First-principles data

| Compound | Symmetry | Functional | Formation energy from the elements [eV per atom] |
|---|---|---|---|
| rhombohedral Au1 Ca2 Mg3 | R-3m | WC | -0.33 |